First-principles data

| Compound | Symmetry | System | Method | one-dimensional root-mean-square displacement of iridium at 298 K from r2SCAN [angstrom] |
|---|---|---|---|---|
| lutetium iridium beryllium boride (LuIr₂BeB) | I4mm | element: Ir | r²SCAN, harmonic | 0.056 |